When amorphous hafnium yttrium lanthanum silicon oxide (Hf0.31Y0.29La0.26Si0.14O1.725) is calculated with r2SCAN+rVV10 (remark: a learned potential made the glass), the density is 6.453 g/cm3, the Young modulus is 105 GPa, the average number of nearest neighbors per cation is 6.17, the average bond length is 2.236 Å and the per-atom formation energy is -3.69 eV per atom.

When amorphous (Hf0.53Ti0.19Ge0.17Zr0.11)O2 is calculated with r2SCAN with HSE06's shift (remark: a learned potential made the glass), the calculated optical band gap Eg from the Tauc plot is 4.39 eV and the refractive index at a wavelength of 633 nm is 2.119.

We ran r2SCAN with HSE06's shift on amorphous Se-S-As (36 at.% S and 24 at.% As, balance Se) (remark: a learned potential made the glass) and found that its refractive index at a wavelength of 1550 nm is 2.488.

We ran r2SCAN with HSE06's shift on amorphous Sb20In18Te62 (remark: a learned potential made the glass; this method failed a lab check: Tauc gap, between like materials) and found that its calculated optical band gap Eg from the Tauc plot is 0.828 eV.

We ran r2SCAN with HSE06's shift on amorphous Se-Te-Ge (37 at.% Te and 24 at.% Ge, balance Se) (remark: a learned potential made the glass) and found that its refractive index at a wavelength of 1550 nm is 3.130.

When amorphous Si-Zn-O (cation ratio Si:Zn = 90:10) is calculated with r2SCAN+rVV10 (remark: a learned potential made the glass), the density is 2.373 g/cm3, the Young modulus is 55.8 GPa, the average number of nearest neighbors per cation is 3.93, the average bond length is 1.645 Å and the per-atom formation energy is -2.86 eV per atom.

We ran HSE06 on amorphous aluminum silicon lanthanum titanium oxide (Al0.5Si0.22La0.2Ti0.08O1.65) (remark: a learned potential made the glass) and found that its calculated band gap (tail states included) is 4.54 eV.

When amorphous B:H (27 at.% H, 2.115 g/cm3) is calculated with r2SCAN+rVV10 (remark: a learned potential made the glass), the Young modulus is 260 GPa, the average coordination number is 6.22, the average bond length is 1.771 Å, the per-atom formation energy is 0.131 eV per atom and the pressure (p) is 13 GPa.

When amorphous Zr58Ti30Si12 oxide is calculated with r2SCAN+rVV10 (remark: a learned potential made the glass), the density is 4.702 g/cm3, the Young modulus is 128 GPa, the average number of nearest neighbors per cation is 5.93, the average bond length is 2.035 Å and the per-atom formation energy is -3.46 eV per atom.

We ran r2SCAN on amorphous Nb55Si29Ti16 oxide (remark: a learned potential made the glass) and found that its static dielectric constant ε0 is 15.4.

When amorphous Se-Ge-As (18 at.% Ge and 13 at.% As, balance Se) is calculated with r2SCAN+D3 (remark: a learned potential made the glass), the calculated Eg excluding tail states is 1.78 eV.

When amorphous Co-Fe-B-Si (19 at.% Fe, 16 at.% B and 5 at.% Si, balance Co) is calculated with r2SCAN (remark: a learned potential made the glass), the density is 7.969 g/cm3, the average coordination number is 12.1, the average bond length is 2.437 Å and the per-atom formation energy is -0.00500 eV per atom.

We ran r2SCAN+rVV10 on amorphous Si61Ge39 oxide (remark: a learned potential made the glass) and found that its density is 2.802 g/cm3, its Young modulus is 54.7 GPa, its average number of nearest neighbors per cation is 4.01, its average bond length is 1.670 Å and its per-atom formation energy is -2.47 eV per atom.

When amorphous Si49Te51 is calculated with r2SCAN (remark: a learned potential made the glass), the static dielectric constant ε0 is 11.8.

We ran r2SCAN with HSE06's shift on amorphous Si55Y36Ca9 oxide (remark: a learned potential made the glass) and found that its calculated optical band gap Eg from the Tauc plot is 6.42 eV and its refractive index at a wavelength of 633 nm is 1.702.

When amorphous Si-Ta-O (cation ratio Si:Ta = 81:19) is calculated with r2SCAN (remark: a learned potential made the glass), the ΔE_form is -2.915 eV per atom.